GGA-PBEsol predicts that CoPd2Ge5Sb3 (P1, No. 1) (remark: doubtful: the cell and its end members may not have kept one structure) has an energy of mixing from CoPd2Sb8 and CoPd2Ge8 in the P-1 structure of 38.30 meV/atom.